Simulation summary

At the optB88-vdW//rev-vdW-DF2 level, a layer of hydrogen atoms adsorbed on the silicon-terminated (021) face of ZrSi2 (indexed with c < a < b) (in-plane cell area 0.92 nm²) (remark: not checked against measurements) shows an average formation energy per adsorbate with respect to H2 gas, 1.1 adsorbates/nm² of -0.54 eV, an average formation energy per adsorbate with respect to H2 gas, 4.4 adsorbates/nm² of -0.39 eV, an average formation energy per adsorbate with respect to H2 gas, 6.6 adsorbates/nm² of -0.29 eV, an average formation energy per adsorbate with respect to H2 gas, 8.7 adsorbates/nm² of -0.23 eV, an average formation energy per adsorbate with respect to H2 gas, 13.1 adsorbates/nm² of -0.19 eV and an average formation energy per adsorbate with respect to H2 gas, 17.5 adsorbates/nm² of -0.13 eV. According to r2SCAN+rVV10, wurtzite-structure AlN containing 33.3 at.% zinc and 16.7 at.% vanadium relative to total cations (no applied stress, one quasirandom Al24Zn16V8N48 supercell, lowest-energy route found for polarity inversion of 48 f.u., path unconstrained) (remark: not checked against measurements) has a ferroelectric switching barrier of 49.1 meV per formula unit. According to B3LYP-D4/C-PCM, the second intermediate in the aqueous cleavage of the In-O bond of [In(OH)3-OSi(OH)3]⁻ (a cluster model of a silicate of In) by HF2⁻ (3 further explicit waters, etchant at 1 mol/L, a path on which the metal first binds the new group; at this point: with the bond whole and a new group other than water on the metal) (remark: continuum solvation is poor at so high a charge) has an internuclear distance of the scissile In–O bond to the leaving group of 2.214 angstrom. According to r²SCAN, an O atom (bonded to 2 In and 1 Zn; 3.65 Å from the defect) at an O vacancy (charge +2; the missing O was bonded to 2 In and 1 Zn; nearest metals Zn at 2.1 Å, In at 2.2 Å, In at 2.4 Å, Ga at 3.1 Å and Ga at 3.4 Å) in amorphous InGaZnO4 (remark: not checked against measurements; a learned potential made the glass; without the cell's charged background, about 0.2 eV higher per unit of positive charge; with the core hole its sign may differ) has an O 1s binding energy shift in the initial-state approximation, relative to the O mean in the pristine film of -0.17 eV and an initial-state chemical shift of the O 1s XPS binding energy from the same atom's defect-free value of 0.24 eV. At the r2SCAN+rVV10 level, polar orthorhombic (Pca21) ZrO2 with Sr on 3.12% of the cation sites and compensating vacancies on 1.56% of the O sites (clamped to the polar phase's (001) plane at -3% biaxial strain, in its own lowest orientation, one quasi-random Zr31SrO63 cell) (remark: not checked against measurements) shows a minimum pseudocubic lattice parameter of 4.914 angstrom, an intermediate-length cell edge in the pseudocubic setting of 5.123 angstrom and a longest edge of the pseudocubic cell of 5.340 angstrom. According to r2SCAN ΔSCF on r2SCAN+rVV10 geometries, a surface Ti atom (bonded to 5 N and H; 0.1 Å below the adsorbate-free surface's top heavy atom) beside intact adsorbed Ta(NMe2)5 on bare TiN(100) (coverage 0.86 per nm²) (remark: its lab check passed, but had no case like this) has a titanium 2p3/2 core-electron binding energy shift (ΔCEBE) from the same level in the substrate of 0.01 eV, an initial-state contribution to the substrate-referenced titanium 2p3/2 binding-energy shift of 0.05 eV and a final-state contribution to the Ti 2p3/2 core-level shift relative to the substrate peak of -0.04 eV. At the a mean-field microkinetic model on r2SCAN+rVV10//rev-vdW-DF2 (worse than guessing on published processes) level, the MoF6/AlH3(N(CH3)3) thermal ALD process for Mo on Mo(110) (doses: 10 Pa for 2 s then 100 Pa for 10 s, with 5 s purges) (remark: this model missed its lab check; some by-products' volatility is assumed; saturation is unsure, as dense layers rebuild the surface; no growth of Mo, with solid AlF3 favoured; that may be false, as this functional puts deposition too far uphill; the co-reactant alone keeps depositing its own metal) shows a net growth per cycle (GPC) of Mo at 100 °C of 0.00 atoms/nm², a net growth per cycle (GPC) of Mo at 200 °C of 0.00 atoms/nm² and a net growth per cycle (GPC) of Mo at 300 °C of 0.00 atoms/nm². According to LDA on r2SCAN+rVV10 geometries, an unsupported (001) nanosheet comprising 6 cationic layers of antipolar Pbca-HfO2 (orientation given for a 10.0 × 5.2 × 5.0 Å bulk cell, each surface carrying 2 adsorbed H2O per 52 Å²) (remark: the same calculation in r2SCAN+rVV10 missed its lab check) has a specific surface energy (mean of both faces, relative to the crystal and free H2O at 0 K) of 0.79 J/m2 and an E_ads per H2O on the clean slab (negative if exothermic) of -1.989 eV. At the rev-vdW-DF2 level, Al(Me-amd) adsorbed on Al-terminated θ-CuAl2(001) precovered with 8.2 N per nm² (1.46 nm² cell, Me-amd: N,N'-dimethylacetamidinate) (remark: this method missed its lab check on clean surfaces; the surface itself rearranges; the search may have missed a lower arrangement of the layer; may include a further rebuilding of the surface; it binds differently on the clean surface) shows a change in adsorbate binding energy from the clean surface (positive = weakened, negative = strengthened) of -0.18 eV. According to optB88-vdW//rev-vdW-DF2, COOH on the Si-terminated PtSi(011) surface (axes b < a < c) (remark: the same calculation in rev-vdW-DF2 missed its lab check) has a formation energy (gas-phase references: H2O, CH4, H2) of 1.30 eV. According to r2SCAN+rVV10, monoclinic P21/c ZrO2 doped with 6.25% Ce on the cation sites (zero stress, one Zr30Ce2O64 special quasirandom structure (SQS)) has a minimum pseudocubic lattice parameter of 5.156 angstrom, an intermediate-length cell edge in the pseudocubic setting of 5.253 angstrom and a longest edge of the pseudocubic cell of 5.312 angstrom. At the r²SCAN level, an O atom (bonded to 2 In and 2 Zn; 2.46 Å from the defect) (the higher in shift of 2 such) at interstitial H (charge -1; as H on metal; nearest metals In at 1.8 Å, Zn at 1.8 Å, In at 2.8 Å, Zn at 2.8 Å and Zn at 3.0 Å) in amorphous In-Ga-Zn oxide (In:Ga:Zn = 3:1:2) (remark: not checked against measurements; a learned potential made the glass; usually not the lowest form at this charge; includes a lasting rearrangement of the glass; without the cell's charged background, about 0.2 eV higher per unit of positive charge; with the core hole its sign may differ) shows an O 1s binding energy shift in the initial-state approximation, relative to the O mean in the pristine film of -0.06 eV and an initial-state chemical shift of the O 1s XPS binding energy from the same atom's defect-free value of 0.07 eV. According to transition-state theory on rev-vdW-DF2//r2SCAN+rVV10, H2O adsorbed on a full inhibitor layer of hexamethyldisilazane (bound by SiMe3(NHSiMe3) → Si2C6H18N* + ½ H2; 1.9 per nm²) on clean Ru(0001) surface (A = 1.57 nm² per cell) (remark: r2SCAN+rVV10 missed its lab check on layers' densities and losses) has a log10 of the molecular desorption rate constant in s⁻¹ at 150 °C of 12.3. According to r2SCAN with spin–orbit coupling, KNi2In9 in P6/mmm, No. 191 (after r2SCAN structural relaxation) has a ballistic conductance per unit area across the (0001) plane of 0.377 ×10¹⁵ S/m², a ballistic conductance per unit area across the (10-10) plane of 0.281 ×10¹⁵ S/m², a ballistic conductance per unit area across the (11-20) plane of 0.279 ×10¹⁵ S/m² and a ballistic conductance per unit area across the (10-11) plane of 0.366 ×10¹⁵ S/m². According to r²SCAN, β-WB in Cmcm (remark: not checked against measurements) has an electron-phonon coupling constant λ of 0.675, an electron–phonon transport coupling parameter λtr for current along a of 0.714, an electron–phonon transport coupling parameter λtr for current along b of 0.652, a c-axis transport electron–phonon coupling constant of 0.754 and an Allen-Dynes logarithmic average phonon frequency of 23.5 meV. According to ωB97M-V/SMD//B3LYP-D4, the second intermediate in the aqueous cleavage of the Si-N bond of Si(NH2)3-NHCH3 (a cluster model of SiCN) by water (helped by H3PO4) (3 further explicit waters, etchant at 1 mol/L, associative path; at this point: adduct) has a Wiberg bond order between the central Si and the leaving N of 0.43, a q_IAO(central Si) of 1.74 e, a partial charge on the leaving nitrogen from intrinsic atomic orbital analysis of -0.61 e and a Wiberg bond order of the new Si–O bond of 0.72. According to scalar-relativistic LDA, an isolated pair of neutral Li and Br atoms (lowest electronic state found, head-on collision, by centre-of-mass energy) (remark: not checked against measurements) has a turning-point distance for a collision energy of 1000 eV of 0.2845 angstrom and a turning-point distance for a collision energy of 3000 eV of 0.1677 angstrom. At the r²SCAN level, an O atom (neighbours Ga at 1.86 Å (which has 4 O), Zn at 1.99 Å (4 O), Zn at 2.05 Å (4 O), Zn at 2.14 Å (4 O)) in amorphous mixed oxide of indium, gallium and zinc in the atomic proportions 5:1:6 (quenched, defect-free, sample ID 3) (remark: not checked against measurements; a learned potential made the glass) shows an O 1s binding energy shift in the initial-state approximation, relative to the O mean in the pristine film of 0.88 eV. According to r2SCAN with spin–orbit coupling, SrIn3 in P63/mmc, No. 194 (after r2SCAN structural relaxation) has a ballistic conductance per unit area across the (0001) plane of 0.605 ×10¹⁵ S/m², a ballistic conductance per unit area across the (10-10) plane of 0.421 ×10¹⁵ S/m², a ballistic conductance per unit area across the (11-20) plane of 0.436 ×10¹⁵ S/m² and a ballistic conductance per unit area across the (10-11) plane of 0.570 ×10¹⁵ S/m². At the r²SCAN level, Al at the coincidence interface of Cu(111) with bcc Ta(110) (substituting on the most compressed Cu site, one solute atom per 0.78 nm², matched at 14:10 surface cells, rotated by 10.2°, Ta strained by 3.1% and -2.7%) (remark: not checked against measurements; an idealized interface, with no sites tried inside the Ta) shows a segregation energy relative to a substitutional site in bulk Cu (negative = favorable segregation) of 0.06 eV. According to LAK on r2SCAN geometries, a Ga atom (bonded to 6 O; to 5 O without the defect; 3.49 Å from the defect) at an O vacancy (charge 0; the missing O was bonded to 1 Ga and 2 Zn; nearest metals Ga at 1.4 Å, Zn at 1.6 Å, Zn at 2.2 Å, Ga at 3.1 Å and Ga at 3.5 Å) in Ga-Zn-O in the amorphous phase (Ga:Zn at. ratio 1:1) (remark: such values missed their lab check; a learned potential made the glass) has a ⁷¹Ga quadrupole coupling C_Q (eQV_zz/h) of -17.8 MHz. According to r2SCAN on HSE06 geometries, a defect pair of an aluminum-on-silicon substitution and fluorine in an interstitial position (Al_Si–F_i) in alpha-quartz silica in P3221, No. 154 (charge -1, spin 1/2, about C1 symmetry, nucleus: O with 1 Si at 1.70 Å and 1 Al at 1.83 Å, with the most spin) has a ¹⁷O CQ of -10.4 MHz and a spin density integrated over the atom's Voronoi cell of 0.698 electrons. According to PBEsol on r2SCAN+rVV10 geometries, a wurtzite Al0.67Sc0.33N(0001) thin-film capacitor with its top and bottom Al(111) electrodes shorted together (8 cation planes thick, ordered alloy with zigzag chains of the rarer cation, fcc Al strained to fit the film, abrupt single-domain model, with 1 N added for each outermost cation at its top interface, polarized toward the top interface) (remark: not checked against measurements; an electrode reconstructed; a band edge is near the Fermi level in r2SCAN+rVV10, so carriers may spill into the film; an electrode reconstructed in the reference capacitor) has a shift in the top-electrode electron injection barrier, referenced to the stoichiometric interface of -0.98 eV. At the binary-encounter-Bethe (BEB) theory on Hartree-Fock orbitals with an ωB97M-V threshold level, gaseous CH2NMe2 (name: dimethylaminomethyl radical) (remark: not checked against measurements) shows a Maxwellian-averaged ionization rate coefficient at an electron temperature of 2 eV of 7.2e-16 m³/s, a Maxwellian-averaged ionization rate coefficient at an electron temperature of 3 eV of 3.4e-15 m³/s, a Maxwellian-averaged ionization rate coefficient at an electron temperature of 5 eV of 1.6e-14 m³/s and a Maxwellian-averaged ionization rate coefficient at an electron temperature of 10 eV of 7.3e-14 m³/s.